Formula	Symmetry	Functional	Remark	ω_max(Γ) [cm^-1]
CdCoO2	No. 129	SOGGA	not the ground state; without LO-TO splitting	527